DFT-LDA run on orthorhombic NbSi4Ti in Amm2, No. 38, constrained to the HfTiSi4 lattice finished: density of states within about 0.2 eV of the Fermi level = 0.440 states/eV per atom
AM05 run on orthorhombic CoPtSi2 in Pmm2, No. 25 finished: mean Fermi velocity = 3.520 10⁵ m/s